{"compound": "bare Ru(0001) surface", "system": "reaction Ru(tmm)(CO)3 → C7H5O3Ru* + H* (by C-H scission; Ru(tmm)(CO)3 = tricarbonyl(trimethylenemethane)ruthenium), 1.01 nm² cell, gas at 10 Pa", "method": "transition-state theory on r2SCAN+rVV10", "remark": "this method missed its lab check on sticking probabilities; assumes that the H is carried off; the adsorbed molecule has a nearly broken bond; with estimated vibrations", "log10 of the net rate per site in s⁻¹, ignoring competing reactions (150 °C)": 4.2, "log10 of the net rate per site in s⁻¹, ignoring competing reactions (250 °C)": 4.2, "log10 of the net rate per site in s⁻¹, ignoring competing reactions (350 °C)": 4.1, "log10 of the net rate per site in s⁻¹, ignoring competing reactions (450 °C)": 4.1}
{"compound": "bare Mo(110) surface", "system": "reaction Mo(CO)6 → Mo(CO)5* + CO* at a full inhibitor layer of 1-hexyne (bound by BuCCH → C6H9* + ½ H2; 5.9 per nm²), 1.54 nm² cell, gas at 10 Pa", "method": "transition-state theory on r2SCAN+rVV10", "remark": "not checked against measurements; from a constrained structure, not a true saddle; the final products' energy is unknown; with estimated vibrations", "log10 of the net rate per site in s⁻¹, ignoring competing reactions (150 °C)": -67.5, "log10 of the net rate per site in s⁻¹, ignoring competing reactions (250 °C)": -55.3, "log10 of the net rate per site in s⁻¹, ignoring competing reactions (350 °C)": -47.0}
{"compound": "amorphous SiO2 surface with an OH density of 4.1 nm⁻²", "system": "reaction [C2H3O2]* + HfCp(OMe)3 → OMe* + [C2H3O2]Hf(C5H5)(OMe)2 (HfCp(OMe)3 = (cyclopentadienyl)trimethoxohafnium) at a full inhibitor layer of acetic acid (bound by AcOH + OH* → C2H3O2* + H2O; 3.4 per nm²), 1.45 nm² cell, gas at 10 Pa", "method": "transition-state theory on ωB97M-V//r2SCAN+rVV10", "remark": "not checked against measurements; one patch of a glass that a learned potential made; the slab has a lower form; with estimated vibrations", "log10 of the net rate per site in s⁻¹, ignoring competing reactions (150 °C)": -3.7, "log10 of the net rate per site in s⁻¹, ignoring competing reactions (250 °C)": -4.0, "log10 of the net rate per site in s⁻¹, ignoring competing reactions (350 °C)": -4.2}
{"compound": "bare TiN(100) slab", "system": "reaction TiCl4 → TiCl3* + Cl*, 1.16 nm² cell, gas at 10 Pa", "method": "transition-state theory on optB88-vdW//r2SCAN+rVV10", "remark": "r2SCAN+rVV10 missed its lab check on sticking probabilities; a structure isn't fully relaxed; the path was followed in a higher electronic state; the product can fall back, so it assumes a further step that takes 1 s", "log10 of the net rate per site in s⁻¹, ignoring competing reactions (150 °C)": -11.1, "log10 of the net rate per site in s⁻¹, ignoring competing reactions (250 °C)": -8.7, "log10 of the net rate per site in s⁻¹, ignoring competing reactions (350 °C)": -7.1, "log10 of the net rate per site in s⁻¹, ignoring competing reactions (450 °C)": -6.0}
{"compound": "Cu native-oxide surrogate, Cu2O(100) with 5.6 bridging OH per square nanometer", "system": "reaction Mo(NMe2)4 → Mo(NMe2)3* + NMe2* (with further changes of bonds; Mo(NMe2)4 = tetrakis(dimethylamido)molybdenum), 1.43 nm² cell, gas at 10 Pa", "method": "transition-state theory on r2SCAN+rVV10", "remark": "this method missed its lab check on sticking probabilities; a lower path may exist; its electronic state is in doubt; other bonds change too; the product can fall back, so it assumes a further step that takes 1 s; with estimated vibrations", "log10 of the net rate per site in s⁻¹, ignoring competing reactions (150 °C)": 0.6, "log10 of the net rate per site in s⁻¹, ignoring competing reactions (250 °C)": -1.3, "log10 of the net rate per site in s⁻¹, ignoring competing reactions (350 °C)": -3.7, "log10 of the net rate per site in s⁻¹, ignoring competing reactions (450 °C)": -5.5}
{"compound": "amorphous HfO2 with 6.7 OH per nm²", "system": "reaction O-H* + HfCpCl3 → O-Hf(C5H5)Cl2* + HCl (HfCpCl3 = trichloro(cyclopentadienyl)hafnium), 1.19 nm² cell, gas at 10 Pa", "method": "transition-state theory on optB88-vdW//r2SCAN+rVV10", "remark": "r2SCAN+rVV10 missed its lab check on sticking probabilities; from a constrained structure, not a true saddle; one patch of a glass that a learned potential made; with estimated vibrations", "log10 of the net rate per site in s⁻¹, ignoring competing reactions (150 °C)": 1.3, "log10 of the net rate per site in s⁻¹, ignoring competing reactions (250 °C)": 3.4, "log10 of the net rate per site in s⁻¹, ignoring competing reactions (350 °C)": 4.0, "log10 of the net rate per site in s⁻¹, ignoring competing reactions (450 °C)": 4.0}
{"compound": "non-crystalline Si3N4 with 4.3 surface NH2 and 4.3 surface NH per square nanometer", "system": "reaction [C2H3O2]* + HfCp2Cl2 → Cl* + [C2H3O2]Hf(C5H5)2Cl (HfCp2Cl2 = dichlorobis(cyclopentadienyl)hafnium) at a full inhibitor layer of acetic acid (bound by AcOH + NH2* → C2H3O2* + NH3; 4.3 per nm²), 1.16 nm² cell, gas at 10 Pa", "method": "transition-state theory on optB88-vdW//r2SCAN+rVV10", "remark": "not checked against measurements; from a constrained structure, not a true saddle; its edge-sharing tetrahedra may be unusually reactive; one patch of a glass that a learned potential made; the slab has a lower form; with estimated vibrations", "log10 of the net rate per site in s⁻¹, ignoring competing reactions (150 °C)": -19.2, "log10 of the net rate per site in s⁻¹, ignoring competing reactions (250 °C)": -16.0, "log10 of the net rate per site in s⁻¹, ignoring competing reactions (350 °C)": -13.8}
{"compound": "AlN(0001) surface terminated by NH2 on three quarters of the top Al and by NH3 on the remaining quarter", "system": "reaction N-H* + Ru(tmm)(CO)3 → N-Ru(CO)3(tmm·H)* (with one of the surface's NH2 pulled off it and onto the Ru in the product's settled form, so that the unit has no bond to the surface; Ru(tmm)(CO)3 = tricarbonyl(trimethylenemethane)ruthenium), 1.00 nm² cell, gas at 10 Pa", "method": "transition-state theory on r2SCAN+rVV10", "remark": "this method missed its lab check on sticking probabilities; a lower path may exist; a product has no bond to the surface, and might desorb; other bonds change too; the polar slab has an unscreened field; the product can fall back, so it assumes a further step that takes 1 s; with estimated vibrations", "log10 of the net rate per site in s⁻¹, ignoring competing reactions (150 °C)": -30.4, "log10 of the net rate per site in s⁻¹, ignoring competing reactions (250 °C)": -27.0, "log10 of the net rate per site in s⁻¹, ignoring competing reactions (350 °C)": -24.7, "log10 of the net rate per site in s⁻¹, ignoring competing reactions (450 °C)": -23.1}
{"compound": "bare Cu(111) surface", "system": "reaction SiMe(NMe2)3 → SiMe(NMe2)2* + NMe2* (SiMe(NMe2)3 = tris(dimethylamino)(methyl)silane), 0.88 nm² cell, gas at 10 Pa", "method": "transition-state theory on rev-vdW-DF2//r2SCAN+rVV10", "remark": "this method missed its lab check on sticking probabilities; crowded by its periodic images; the product can fall back, so it assumes a further step that takes 1 s; with estimated vibrations", "log10 of the net rate per site in s⁻¹, ignoring competing reactions (150 °C)": -12.6, "log10 of the net rate per site in s⁻¹, ignoring competing reactions (250 °C)": -12.8, "log10 of the net rate per site in s⁻¹, ignoring competing reactions (350 °C)": -13.1, "log10 of the net rate per site in s⁻¹, ignoring competing reactions (450 °C)": -13.3}
{"compound": "amorphous TiO2 surface with an OH density of 4.1 nm⁻²", "system": "reaction O-H* + MoCl5 → O-MoCl4* + HCl at a full inhibitor layer of (dimethylamino)trimethylsilane (bound by SiMe3(NMe2) + H* → SiC3H9* + C2H7N; 3.4 per nm²), less one molecule per cell,, 1.46 nm² cell, gas at 10 Pa", "method": "transition-state theory on optB88-vdW//r2SCAN+rVV10", "remark": "not checked against measurements; one patch of a glass that a learned potential made; with estimated vibrations", "log10 of the net rate per site in s⁻¹, ignoring competing reactions (250 °C)": 0.3, "log10 of the net rate per site in s⁻¹, ignoring competing reactions (400 °C)": -0.1, "log10 of the net rate per site in s⁻¹, ignoring competing reactions (550 °C)": -0.4}
{"compound": "a-WO3 with 4.1 OH/nm² (W native oxide model)", "system": "reaction O-H* + HfCl4 → O-HfCl3* + HCl at a full inhibitor layer of (dimethylamino)trimethylsilane (bound by SiMe3(NMe2) + H* → SiC3H9* + C2H7N; 2.7 per nm²), less one molecule per cell,, 1.46 nm² cell, gas at 10 Pa", "method": "transition-state theory on rev-vdW-DF2//r2SCAN+rVV10", "remark": "not checked against measurements; from a constrained structure, not a true saddle; one patch of a glass that a learned potential made; with estimated vibrations", "log10 of the net rate per site in s⁻¹, ignoring competing reactions (150 °C)": -9.4, "log10 of the net rate per site in s⁻¹, ignoring competing reactions (250 °C)": -7.8, "log10 of the net rate per site in s⁻¹, ignoring competing reactions (350 °C)": -6.7}
{"compound": "amorphous Al2O3 surface with an OH density of 7.2 nm⁻²", "system": "reaction aniline → NHPh* + H* (by N-H scission), 1.11 nm² cell, gas at 10 Pa", "method": "transition-state theory on r2SCAN+rVV10", "remark": "this method missed its lab check on sticking probabilities; one patch of a glass that a learned potential made; other bonds change too; the product can fall back, so it assumes a further step that takes 1 s; the slab has a lower form; with estimated vibrations", "log10 of the net rate per site in s⁻¹, ignoring competing reactions (150 °C)": -7.8, "log10 of the net rate per site in s⁻¹, ignoring competing reactions (250 °C)": -7.5, "log10 of the net rate per site in s⁻¹, ignoring competing reactions (350 °C)": -8.6, "log10 of the net rate per site in s⁻¹, ignoring competing reactions (450 °C)": -9.4}
{"compound": "bare W(110) surface", "system": "reaction C4H10N* → C4H9* + HN* at a full inhibitor layer of butylamine (bound by BuNH2 → C4H10N* + ½ H2; 6.1 per nm²), 1.48 nm² cell", "method": "transition-state theory on optB88-vdW//r2SCAN+rVV10", "remark": "r2SCAN+rVV10 missed its lab check on layers' densities and losses; the loss may only thin the layer; the product can fall back, so it assumes a further step that takes 1 s; the products may lie far above their lowest places; with estimated vibrations", "log10 of the net rate per site in s⁻¹, ignoring competing reactions (150 °C)": -2.1, "log10 of the net rate per site in s⁻¹, ignoring competing reactions (250 °C)": 0.9, "log10 of the net rate per site in s⁻¹, ignoring competing reactions (350 °C)": 2.7, "log10 of the net rate per site in s⁻¹, ignoring competing reactions (450 °C)": 2.7}
{"compound": "Si(100)-(2×1), with one H on each dimer atom", "system": "reaction Si-H* + Si2Cl6 → Si-Si(SiCl3)Cl2* + HCl, 1.18 nm² cell, gas at 10 Pa", "method": "transition-state theory on optB88-vdW//r2SCAN+rVV10", "remark": "r2SCAN+rVV10 missed its lab check on sticking probabilities; with estimated vibrations", "log10 of the net rate per site in s⁻¹, ignoring competing reactions (150 °C)": -14.5, "log10 of the net rate per site in s⁻¹, ignoring competing reactions (250 °C)": -11.9, "log10 of the net rate per site in s⁻¹, ignoring competing reactions (350 °C)": -10.0, "log10 of the net rate per site in s⁻¹, ignoring competing reactions (450 °C)": -8.7}
{"compound": "amorphous RuO2 film on Ru(0001) bearing 3.8 OH/nm² (model of the native oxide on Ru)", "system": "reaction O-[C3H9Si]* + MoCl5 → O-MoCl4* + [C3H9Si]Cl at a full inhibitor layer of (dimethylamino)trimethylsilane (bound by SiMe3(NMe2) + H* → SiC3H9* + C2H7N; 2.5 per nm²), less one molecule per cell,, 1.57 nm² cell, gas at 10 Pa", "method": "transition-state theory on optB88-vdW//r2SCAN+rVV10", "remark": "not checked against measurements; a surface atom is drawn up, over an unknown barrier; an unconfirmed saddle; its electronic state is in doubt; one patch of a glass that a learned potential made; other bonds change too; with estimated vibrations", "log10 of the net rate per site in s⁻¹, ignoring competing reactions (250 °C)": -10.2, "log10 of the net rate per site in s⁻¹, ignoring competing reactions (400 °C)": -7.2, "log10 of the net rate per site in s⁻¹, ignoring competing reactions (550 °C)": -6.2}
{"compound": "amorphous Ta2O5 surface with an OH density of 4.7 nm⁻²", "system": "reaction HfCl4 → HfCl3* + Cl*, 1.27 nm² cell, gas at 10 Pa", "method": "transition-state theory on HSE06-D3(BJ)//r2SCAN+rVV10", "remark": "r2SCAN+rVV10 missed its lab check on sticking probabilities; an unconfirmed saddle; one patch of a glass that a learned potential made; the product can fall back, so it assumes a further step that takes 1 s; the slab has a lower form; with estimated vibrations", "log10 of the net rate per site in s⁻¹, ignoring competing reactions (150 °C)": -0.9, "log10 of the net rate per site in s⁻¹, ignoring competing reactions (250 °C)": -0.9, "log10 of the net rate per site in s⁻¹, ignoring competing reactions (350 °C)": -0.9, "log10 of the net rate per site in s⁻¹, ignoring competing reactions (450 °C)": -0.9}